Relaxed structures from a DFT study of B on Ge's site next to a vacancy of Ge in SiGe (F-43m)

They can include metastable forms and reference structures, such as a clean host or a free molecule. Learned potentials proposed many of the starting structures, and made any amorphous part.

A periodic cell (BGe106Si108, charge -2, net moment 1 μB), relaxed in HSE06:
215
Lattice="-0.0001 0 -16.6403 16.6402 0 0.0001 0 -16.6402 0" pbc="T T T"
Ge 0.009 -16.631 -16.636
Ge 5.561 -16.639 -16.638
Ge 11.103 -11.084 -16.636
Ge 8.324 -8.32 -16.635
Ge 5.543 -5.55 -16.635
Ge 11.095 -5.532 -16.638
Ge 2.773 -2.769 -16.635
Ge 8.364 -2.729 -16.615
B 11.048 -0.045 -16.624
Si 14.844 -12.889 -15.995
Si 12.22 -15.514 -15.404
Si 9.862 -1.231 -15.411
Si 4.155 -12.493 -15.261
Si 9.711 -12.485 -15.257
Si 1.293 -9.8 -15.292
Si 6.934 -9.715 -15.254
Si 4.132 -6.962 -15.265
Si 9.709 -6.926 -15.252
Si 15.241 -6.938 -15.261
Si 1.378 -4.159 -15.254
Si 6.949 -4.144 -15.257
Si 4.168 -1.385 -15.252
Si 15.248 -1.382 -15.257
Si 1.388 -15.27 -15.24
Si 6.948 -15.252 -15.246
Si 12.464 -9.705 -15.24
Si 12.481 -4.145 -15.246
Ge 16.442 -13.852 -14.119
Ge 13.882 -11.292 -14.119
Ge 13.792 -16.638 -13.942
Ge 5.547 -13.872 -13.868
Ge 11.096 -13.941 -13.942
Ge 2.73 -11.124 -13.892
Ge 8.323 -11.103 -13.868
Ge 16.609 -8.364 -13.892
Ge 5.53 -8.337 -13.874
Ge 11.092 -8.307 -13.858
Ge 2.757 -5.563 -13.874
Ge 8.315 -5.544 -13.866
Ge 13.862 -5.547 -13.868
Ge 5.549 -2.778 -13.865
Ge 16.631 -2.77 -13.868
Ge 11.071 -2.724 -13.92
Ge 2.786 -0.001 -13.858
Ge 8.369 -0.022 -13.92
Si 15.211 -15.246 -12.579
Si 1.267 -12.536 -12.606
Si 12.487 -12.523 -12.579
Si 15.198 -9.826 -12.606
Si 4.164 -15.256 -12.473
Si 9.695 -15.259 -12.497
Si 6.931 -12.484 -12.478
Si 4.129 -9.731 -12.499
Si 9.709 -9.712 -12.484
Si 1.363 -6.964 -12.499
Si 6.925 -6.943 -12.487
Si 12.478 -6.929 -12.473
Si 4.15 -4.168 -12.487
Si 15.249 -4.162 -12.478
Si 9.709 -4.132 -12.506
Si 1.381 -1.385 -12.484
Si 6.961 -1.385 -12.506
Si 12.475 -1.399 -12.497
Ge 2.712 -13.869 -11.153
Ge 16.611 -11.122 -11.153
Ge 13.865 -8.382 -11.153
Ge 16.601 -16.623 -11.144
Ge 8.319 -13.875 -11.092
Ge 13.856 -13.877 -11.139
Ge 5.529 -11.103 -11.101
Ge 11.111 -11.132 -11.144
Ge 2.76 -8.334 -11.104
Ge 8.317 -8.328 -11.095
Ge 5.542 -5.551 -11.097
Ge 16.631 -5.564 -11.101
Ge 11.091 -5.527 -11.097
Ge 2.765 -2.776 -11.095
Ge 8.325 -2.768 -11.091
Ge 13.858 -2.774 -11.092
Ge 5.566 -0.002 -11.097
Ge 11.094 0.001 -11.109
Si 1.361 -15.258 -9.73
Si 6.941 -15.256 -9.691
Si 12.482 -15.252 -9.72
Si 4.128 -12.496 -9.731
Si 9.72 -12.489 -9.719
Si 15.238 -12.495 -9.733
Si 1.36 -9.733 -9.742
Si 6.927 -9.718 -9.71
Si 12.476 -9.732 -9.73
Si 15.238 -6.965 -9.731
Si 4.152 -6.942 -9.716
Si 9.706 -6.933 -9.709
Si 1.375 -4.166 -9.71
Si 6.934 -4.16 -9.708
Si 12.477 -4.152 -9.691
Si 4.16 -1.387 -9.709
Si 9.716 -1.377 -9.7
Si 15.245 -1.373 -9.719
Ge 2.76 -16.635 -8.321
Ge 8.34 -16.63 -8.294
Ge 13.865 -16.629 -8.315
Ge 5.544 -13.867 -8.314
Ge 11.105 -13.869 -8.315
Ge 16.627 -13.87 -8.326
Ge 2.757 -11.102 -8.335
Ge 8.332 -11.102 -8.326
Ge 13.864 -11.106 -8.326
Ge 5.545 -8.322 -8.325
Ge 11.098 -8.333 -8.321
Ge 16.632 -8.337 -8.335
Ge 2.771 -5.548 -8.325
Ge 8.324 -5.543 -8.316
Ge 13.866 -5.55 -8.314
Ge 5.55 -2.769 -8.316
Ge 11.103 -2.753 -8.294
Ge 16.631 -2.762 -8.326
Si 4.162 -15.256 -6.92
Si 9.737 -15.246 -6.894
Si 15.247 -15.245 -6.915
Si 1.377 -12.485 -6.933
Si 6.968 -12.491 -6.913
Si 12.489 -12.487 -6.915
Si 4.156 -9.714 -6.947
Si 9.714 -9.728 -6.917
Si 15.249 -9.716 -6.933
Si 1.379 -6.938 -6.947
Si 6.935 -6.935 -6.932
Si 12.477 -6.931 -6.92
Si 4.158 -4.159 -6.932
Si 9.71 -4.151 -6.923
Si 15.242 -4.125 -6.913
Si 1.366 -1.379 -6.917
Si 6.943 -1.383 -6.923
Si 12.487 -1.356 -6.894
Ge 5.558 -11.095 -5.559
Ge 2.775 -8.318 -5.557
Ge 16.638 -5.535 -5.559
Ge 5.574 -16.63 -5.523
Ge 11.127 -16.606 -5.472
Ge 16.613 -16.635 -5.505
Ge 2.766 -13.869 -5.537
Ge 8.38 -13.858 -5.478
Ge 13.875 -13.858 -5.508
Ge 11.098 -11.121 -5.505
Ge 16.634 -11.099 -5.533
Ge 8.328 -8.321 -5.544
Ge 13.864 -8.328 -5.537
Ge 5.551 -5.542 -5.543
Ge 11.103 -5.519 -5.523
Ge 2.773 -2.765 -5.544
Ge 8.334 -2.76 -5.529
Ge 13.876 -2.713 -5.478
Si 4.179 -12.485 -4.17
Si 1.393 -9.7 -4.166
Si 6.943 -9.716 -4.158
Si 4.161 -6.932 -4.159
Si 9.712 -6.925 -4.154
Si 15.249 -6.914 -4.17
Si 1.378 -4.151 -4.158
Si 6.94 -4.153 -4.153
Si 4.168 -1.382 -4.154
Si 1.374 -15.251 -4.138
Si 6.985 -15.258 -4.114
Si 12.522 -15.211 -4.05
Si 15.26 -12.474 -4.115
Si 12.483 -9.719 -4.138
Si 12.475 -4.108 -4.114
Si 9.718 -1.375 -4.127
Si 9.806 -12.522 -4.016
Si 15.211 -1.288 -4.016
Ge 5.561 -13.871 -2.769
Ge 2.803 -11.084 -2.793
Ge 8.332 -11.102 -2.762
Ge 0.009 -8.29 -2.793
Ge 5.558 -8.317 -2.77
Ge 11.093 -8.318 -2.768
Ge 2.776 -5.535 -2.77
Ge 8.334 -5.532 -2.763
Ge 13.863 -5.532 -2.769
Ge 5.561 -2.76 -2.763
Ge 16.631 -2.762 -2.762
Ge 2.776 0 -2.768
Ge 8.404 -16.606 -2.696
Ge 16.634 -13.881 -2.724
Ge 13.853 -11.1 -2.724
Ge 11.127 -2.689 -2.696
Ge 13.859 -16.482 -2.51
Ge 11.251 -13.875 -2.51
Si 4.167 -15.254 -1.382
Si 1.416 -12.469 -1.426
Si 6.976 -12.521 -1.374
Si 4.176 -9.714 -1.387
Si 9.709 -9.71 -1.382
Si 15.264 -9.678 -1.426
Si 1.379 -6.917 -1.387
Si 6.943 -6.926 -1.383
Si 12.479 -6.926 -1.382
Si 4.167 -4.151 -1.383
Si 9.715 -4.13 -1.38
Si 15.213 -4.117 -1.374
Si 1.383 -1.384 -1.382
Si 6.964 -1.378 -1.38
Si 9.911 -15.426 -1.177
Si 12.308 -1.182 -1.177
Si 15.255 -14.973 -1.046
Si 12.76 -12.478 -1.046
Ge 16.524 -11.209 -0.084
Ge 2.763 -13.876 -0.006
Ge 8.388 -13.93 -0.003
Ge 5.566 -11.12 -0.002
Ge 2.723 -8.37 -0.009
Ge 13.858 -8.33 -0.006
Ge 16.613 -5.527 -0.002
Ge 13.804 -2.706 -0.003

A periodic cell (BGe106Si108, charge -1), relaxed in HSE06:
215
Lattice="-0.0001 0 -16.6403 16.6402 0 0.0001 0 -16.6402 0" pbc="T T T"
Ge 2.707 -13.962 -16.607
Ge 8.314 -13.872 -16.631
Ge 0.002 -11.106 -16.629
Ge 5.523 -11.118 -16.629
Ge 11.122 -11.108 -16.633
Ge 2.759 -8.299 -16.638
Ge 8.328 -8.315 -16.631
Ge 13.885 -8.282 -16.616
Ge 11.152 -5.515 -16.613
Ge 8.319 -2.77 -16.629
Ge 5.5 -0.009 -16.619
Si 15.583 -1.336 -15.566
Si 1.192 -15.487 -15.436
Si 6.913 -15.268 -15.253
Si 12.57 -15.323 -15.256
Si 4.113 -12.532 -15.259
Si 9.725 -12.497 -15.252
Si 1.381 -9.699 -15.251
Si 6.903 -9.693 -15.254
Si 12.498 -9.692 -15.25
Si 9.734 -6.912 -15.251
Si 15.291 -6.861 -15.252
Si 1.083 -3.812 -15.278
Si 4.085 -1.419 -15.253
Si 9.722 -1.387 -15.251
Si 15.257 -12.507 -15.248
Si 4.061 -6.834 -15.248
Si 6.918 -4.153 -15.249
Si 12.581 -4.099 -15.246
Ge 14.063 -0.138 -13.951
Ge 0.014 -13.959 -13.939
Ge 5.471 -13.938 -13.864
Ge 11.139 -13.91 -13.882
Ge 2.765 -11.104 -13.875
Ge 8.315 -11.093 -13.871
Ge 13.878 -11.097 -13.873
Ge 0.005 -8.289 -13.871
Ge 5.492 -8.268 -13.884
Ge 11.162 -8.256 -13.86
Ge 8.323 -5.538 -13.872
Ge 2.589 -5.355 -13.932
Ge 5.512 -2.773 -13.872
Ge 11.131 -2.764 -13.872
Ge 2.494 -0.217 -13.897
Ge 8.318 -0.005 -13.872
Ge 14.101 -5.321 -13.825
Si 4.004 -15.385 -12.532
Si 9.721 -15.263 -12.492
Si 15.269 -15.293 -12.499
Si 1.374 -12.533 -12.532
Si 6.902 -12.513 -12.496
Si 12.488 -12.489 -12.49
Si 4.149 -9.701 -12.495
Si 9.732 -9.68 -12.493
Si 15.263 -9.697 -12.495
Si 1.379 -6.872 -12.496
Si 6.921 -6.925 -12.492
Si 12.606 -6.813 -12.499
Si 9.726 -4.151 -12.494
Si 4.1 -4.149 -12.495
Si 1.003 -1.766 -12.471
Si 6.917 -1.393 -12.495
Si 12.567 -1.396 -12.517
Si 15.638 -3.79 -12.436
Ge 2.751 -13.901 -11.118
Ge 8.318 -13.876 -11.109
Ge 13.875 -13.891 -11.117
Ge 0.004 -11.116 -11.132
Ge 5.54 -11.097 -11.11
Ge 11.097 -11.095 -11.107
Ge 2.766 -8.293 -11.121
Ge 8.318 -8.316 -11.109
Ge 13.887 -8.297 -11.106
Ge 0.028 -5.497 -11.066
Ge 5.516 -5.54 -11.119
Ge 11.123 -5.53 -11.106
Ge 2.704 -2.8 -11.083
Ge 8.321 -2.77 -11.112
Ge 13.928 -2.751 -11.074
Ge 16.607 -0.062 -11.086
Ge 5.498 -0.018 -11.126
Ge 11.139 -0.009 -11.131
Si 1.378 -15.29 -9.724
Si 6.912 -15.265 -9.737
Si 12.484 -15.253 -9.711
Si 4.149 -12.499 -9.735
Si 9.702 -12.481 -9.717
Si 15.256 -12.493 -9.732
Si 1.383 -9.704 -9.743
Si 6.936 -9.713 -9.719
Si 12.487 -9.697 -9.727
Si 4.159 -6.936 -9.709
Si 9.718 -6.928 -9.729
Si 15.258 -6.91 -9.709
Si 6.919 -4.157 -9.733
Si 12.511 -4.154 -9.714
Si 4.119 -1.392 -9.723
Si 9.726 -1.386 -9.737
Si 1.418 -4.192 -9.629
Si 15.222 -1.355 -9.632
Ge 13.841 -16.612 -8.27
Ge 5.544 -13.87 -8.335
Ge 11.092 -13.866 -8.326
Ge 16.633 -13.883 -8.338
Ge 2.768 -11.095 -8.348
Ge 8.32 -11.095 -8.324
Ge 13.873 -11.098 -8.341
Ge 0.008 -8.318 -8.327
Ge 5.55 -8.325 -8.328
Ge 11.094 -8.321 -8.333
Ge 2.802 -5.574 -8.268
Ge 8.316 -5.543 -8.346
Ge 13.87 -5.546 -8.309
Ge 0 -2.772 -8.298
Ge 5.528 -2.778 -8.339
Ge 11.106 -2.765 -8.334
Ge 2.767 -0.002 -8.314
Ge 8.321 -0.003 -8.343
Si 1.384 -12.483 -6.954
Si 9.703 -4.157 -6.955
Si 9.708 -15.257 -6.934
Si 4.16 -15.25 -6.936
Si 15.253 -15.236 -6.911
Si 6.931 -12.485 -6.938
Si 12.484 -12.477 -6.939
Si 4.158 -9.716 -6.945
Si 9.71 -9.707 -6.936
Si 15.259 -9.722 -6.939
Si 1.389 -6.946 -6.906
Si 6.941 -6.934 -6.944
Si 12.476 -6.94 -6.935
Si 4.178 -4.162 -6.911
Si 15.253 -4.16 -6.918
Si 1.385 -1.383 -6.918
Si 6.922 -1.386 -6.948
Si 12.463 -1.382 -6.913
Ge 2.772 -13.856 -5.557
Ge 13.869 -8.334 -5.556
Ge 11.079 -5.548 -5.559
Ge 8.317 -2.771 -5.556
Ge 0.001 -16.631 -5.535
Ge 11.094 -16.633 -5.516
Ge 8.32 -13.871 -5.546
Ge 13.868 -13.85 -5.527
Ge -0.001 -11.117 -5.532
Ge 5.545 -11.096 -5.548
Ge 11.097 -11.093 -5.546
Ge 2.776 -8.342 -5.534
Ge 8.322 -8.319 -5.547
Ge 5.569 -5.551 -5.535
Ge 0.004 -5.535 -5.526
Ge 2.779 -2.77 -5.539
Ge 13.862 -2.769 -5.542
Ge 5.538 0 -5.541
Si 6.932 -15.255 -4.154
Si 1.392 -15.236 -4.161
Si 4.157 -12.478 -4.156
Si 9.712 -12.485 -4.157
Si 6.934 -9.707 -4.16
Si 12.487 -9.714 -4.15
Si 4.167 -6.94 -4.161
Si 9.705 -6.932 -4.152
Si 15.252 -6.945 -4.17
Si 12.465 -4.162 -4.175
Si 15.252 -1.386 -4.157
Si 12.51 -15.253 -4.128
Si 15.263 -12.506 -4.11
Si 1.386 -9.722 -4.143
Si 6.944 -4.156 -4.144
Si 1.384 -4.127 -4.136
Si 4.14 -1.376 -4.139
Si 9.694 -1.385 -4.148
Ge 2.732 -16.635 -2.755
Ge 5.542 -13.87 -2.768
Ge 11.102 -13.867 -2.761
Ge 8.323 -11.096 -2.771
Ge -0.001 -8.314 -2.765
Ge 5.549 -8.323 -2.762
Ge 11.098 -8.32 -2.765
Ge 13.852 -5.558 -2.808
Ge 2.777 -5.542 -2.788
Ge 5.538 -2.766 -2.77
Ge 11.095 -2.774 -2.772
Ge 8.309 -0.002 -2.751
Ge 13.929 -16.623 -2.731
Ge 16.632 -13.932 -2.711
Ge 2.767 -11.109 -2.749
Ge 13.877 -11.092 -2.749
Ge 8.331 -5.542 -2.749
Ge 0.017 -2.71 -2.737
Si 15.243 -4.168 -1.454
Si 4.142 -15.255 -1.39
Si 9.715 -15.258 -1.373
Si 1.385 -12.514 -1.366
Si 6.931 -12.482 -1.384
Si 12.524 -12.521 -1.366
Si 4.153 -9.705 -1.372
Si 9.717 -9.717 -1.38
Si 15.263 -9.695 -1.361
Si 1.387 -6.905 -1.39
Si 6.921 -6.922 -1.369
Si 12.49 -6.926 -1.384
Si 9.727 -4.153 -1.362
Si 4.114 -4.127 -1.394
Si 6.912 -1.387 -1.363
Si 12.503 -1.379 -1.409
Si 1.245 -1.194 -1.278
Si 15.432 -15.453 -1.225
Ge 2.682 -2.715 -0.054
B 0.04 -0.02 -0.062
Ge 13.949 -13.947 -0.016
Ge 0.008 -5.477 -0.024
Ge 5.508 -5.515 -0.001
Ge 13.951 -2.733 -0.042
Ge 11.121 -0.011 0.001

A periodic cell (BGe106Si108, net moment 1 μB), relaxed in HSE06:
215
Lattice="-0.0001 0 -16.6403 16.6402 0 0.0001 0 -16.6402 0" pbc="T T T"
Ge 16.637 -11.087 -16.638
Ge 2.79 -8.33 -16.638
Ge 0.022 -5.589 -16.616
Ge 2.777 -2.773 -16.635
Si 9.823 -1.338 -15.401
Si 6.982 -15.252 -15.298
Si 12.508 -15.265 -15.312
Si 1.386 -15.246 -15.258
Si 4.172 -12.485 -15.256
Si 9.711 -12.485 -15.276
Si 15.227 -12.486 -15.299
Si 6.941 -9.707 -15.258
Si 12.475 -9.743 -15.287
Si 4.172 -6.928 -15.255
Si 9.715 -6.93 -15.263
Si 6.956 -4.143 -15.266
Si 12.493 -4.128 -15.302
Si 4.169 -1.382 -15.254
Si 15.264 -1.39 -15.268
Si 1.392 -9.708 -15.248
Si 15.255 -6.954 -15.241
Si 1.394 -4.167 -15.249
Ge 2.775 -16.638 -13.868
Ge 5.575 -13.877 -13.887
Ge 11.102 -13.887 -13.908
Ge 16.619 -13.865 -13.89
Ge 2.778 -11.103 -13.865
Ge 8.329 -11.1 -13.878
Ge 13.866 -11.101 -13.879
Ge 5.553 -8.322 -13.87
Ge 11.1 -8.334 -13.891
Ge 2.782 -5.547 -13.86
Ge 8.329 -5.541 -13.876
Ge 13.873 -5.525 -13.892
Ge 0.004 -2.773 -13.87
Ge 5.559 -2.769 -13.871
Ge 11.111 -2.741 -13.918
Ge 8.385 -0.004 -13.939
Ge 13.874 0.001 -13.889
Ge 0.004 -8.33 -13.85
Si 4.169 -15.251 -12.485
Si 9.719 -15.257 -12.504
Si 15.251 -15.258 -12.489
Si 1.377 -12.489 -12.485
Si 6.939 -12.48 -12.488
Si 12.482 -12.5 -12.504
Si 4.162 -9.708 -12.48
Si 9.71 -9.709 -12.491
Si 15.251 -9.72 -12.472
Si 1.388 -6.929 -12.471
Si 6.939 -6.93 -12.485
Si 12.481 -6.923 -12.504
Si 4.167 -4.154 -12.477
Si 15.253 -4.153 -12.481
Si 9.72 -4.138 -12.509
Si 1.386 -1.383 -12.478
Si 6.967 -1.377 -12.511
Si 12.487 -1.378 -12.496
Ge 2.767 -13.875 -11.083
Ge 8.324 -13.875 -11.108
Ge 13.864 -13.874 -11.098
Ge 5.548 -11.099 -11.094
Ge 11.096 -11.108 -11.113
Ge 16.637 -11.109 -11.081
Ge 2.773 -8.323 -11.089
Ge 8.324 -8.323 -11.099
Ge 13.865 -8.308 -11.099
Ge 5.548 -5.548 -11.095
Ge 11.096 -5.533 -11.103
Ge 16.637 -5.537 -11.086
Ge 2.77 -2.769 -11.087
Ge 8.329 -2.769 -11.104
Ge 13.863 -2.765 -11.094
Ge 5.55 -0.004 -11.096
Ge 11.095 0 -11.103
Ge 16.634 0.001 -11.089
Si 1.364 -15.257 -9.681
Si 6.935 -15.251 -9.708
Si 12.475 -15.255 -9.707
Si 4.163 -12.484 -9.698
Si 9.705 -12.484 -9.716
Si 15.246 -12.501 -9.692
Si 1.384 -9.711 -9.702
Si 6.934 -9.708 -9.707
Si 12.475 -9.713 -9.723
Si 4.158 -6.932 -9.704
Si 9.708 -6.935 -9.711
Si 15.249 -6.919 -9.697
Si 6.932 -4.155 -9.714
Si 1.379 -4.147 -9.691
Si 12.477 -4.141 -9.696
Si 4.134 -1.379 -9.682
Si 9.711 -1.383 -9.707
Si 15.245 -1.381 -9.695
Ge 13.85 -16.637 -8.305
Ge 5.553 -13.873 -8.302
Ge 11.091 -13.866 -8.319
Ge 16.605 -13.889 -8.268
Ge 2.767 -11.101 -8.313
Ge 8.317 -11.102 -8.319
Ge 13.868 -11.09 -8.326
Ge 5.542 -8.323 -8.318
Ge 11.087 -8.345 -8.322
Ge 16.637 -8.316 -8.319
Ge 2.769 -5.542 -8.316
Ge 8.316 -5.546 -8.326
Ge 13.857 -5.529 -8.302
Ge 5.54 -2.771 -8.319
Ge 11.092 -2.75 -8.292
Ge 16.622 -2.762 -8.292
Ge 2.713 -0.006 -8.26
Ge 8.319 -0.004 -8.322
Si 4.147 -15.259 -6.923
Si 15.187 -15.272 -6.857
Si 9.688 -15.234 -6.931
Si 1.376 -12.489 -6.922
Si 6.953 -12.487 -6.906
Si 12.454 -12.452 -6.934
Si 4.156 -9.711 -6.927
Si 9.7 -9.732 -6.914
Si 15.253 -9.706 -6.934
Si 12.475 -6.951 -6.947
Si 1.382 -6.928 -6.928
Si 6.925 -6.931 -6.933
Si 9.702 -4.163 -6.935
Si 4.144 -4.148 -6.926
Si 15.239 -4.135 -6.895
Si 6.929 -1.386 -6.933
Si 12.48 -1.355 -6.883
Si 1.277 -1.371 -6.823
Ge 13.862 -8.325 -5.55
Ge 11.07 -5.587 -5.569
Ge 11.082 -16.596 -5.486
Ge 2.749 -13.888 -5.536
Ge 8.361 -13.852 -5.492
Ge 13.818 -13.837 -5.485
Ge 5.538 -11.108 -5.542
Ge 11.071 -11.128 -5.497
Ge 16.636 -11.092 -5.544
Ge 2.771 -8.318 -5.541
Ge 8.305 -8.333 -5.549
Ge 5.54 -5.537 -5.542
Ge 16.629 -5.544 -5.535
Ge 2.748 -2.762 -5.527
Ge 8.322 -2.771 -5.55
Ge 13.836 -2.758 -5.475
Ge 5.543 0 -5.544
Ge 16.442 -0.025 -5.34
Si 6.942 -15.26 -4.164
Si 12.063 -14.826 -4.166
Si 4.15 -12.499 -4.153
Si 1.386 -9.711 -4.156
Si 6.956 -9.749 -4.16
Si 12.479 -9.713 -4.165
Si 9.695 -6.953 -4.163
Si 4.162 -6.933 -4.154
Si 15.249 -6.946 -4.158
Si 6.936 -4.151 -4.16
Si 12.451 -4.216 -4.187
Si 4.154 -1.38 -4.152
Si 9.7 -1.385 -4.15
Si 1.347 -15.264 -4.132
Si 15.243 -12.455 -4.139
Si 1.354 -4.142 -4.148
Si 9.864 -12.631 -4.023
Si 14.921 -1.369 -3.804
Ge 8.382 -16.577 -2.767
Ge 5.555 -13.875 -2.774
Ge 16.624 -13.859 -2.76
Ge 2.778 -11.095 -2.772
Ge 8.371 -11.147 -2.776
Ge 13.801 -11.134 -2.757
Ge 5.572 -8.329 -2.774
Ge 11.089 -8.332 -2.776
Ge 16.623 -8.343 -2.769
Ge 13.865 -5.559 -2.774
Ge 2.763 -5.537 -2.763
Ge 8.343 -5.527 -2.783
Ge 11.159 -2.753 -2.812
Ge 5.567 -2.748 -2.771
Ge 2.761 -0.002 -2.763
B 11.073 -13.827 -2.745
Ge 16.588 -2.768 -2.728
Si 12.824 -1.344 -1.737
Si 9.897 -15.083 -1.588
Si 12.306 -12.628 -1.564
Si 4.162 -15.256 -1.387
Si 15.23 -15.263 -1.407
Si 1.386 -12.472 -1.376
Si 6.958 -12.499 -1.388
Si 4.179 -9.715 -1.386
Si 9.708 -9.72 -1.385
Si 15.221 -9.737 -1.388
Si 1.392 -6.959 -1.385
Si 6.952 -6.921 -1.392
Si 12.48 -6.946 -1.392
Si 15.28 -4.219 -1.359
Si 4.171 -4.146 -1.388
Si 9.747 -4.131 -1.402
Si 1.378 -1.391 -1.375
Si 6.975 -1.347 -1.397
Ge 11.275 -16.591 -0.257
Ge 8.401 -13.896 -0.065
Ge 13.81 -13.849 -0.087
Ge 11.106 -11.148 -0.057
Ge 13.906 -2.75 -0.071
Ge 5.559 -16.638 -0.004
Ge 16.631 -16.63 -0.011
Ge 2.777 -13.866 -0.002
Ge 5.566 -11.106 -0.005
Ge 8.327 -8.319 -0.007
Ge 13.864 -8.33 0.001
Ge 5.56 -5.537 -0.005
Ge 11.104 -5.542 -0.014
Ge 8.352 -2.753 -0.023
